| formula | symmetry | functional | birefringence | refractive index |
|---|---|---|---|---|
| Li2BaSrN2 | P-3m1, No. 164 | r2SCAN, of the electrons alone, at long wavelengths | 0.424 | 2.630 |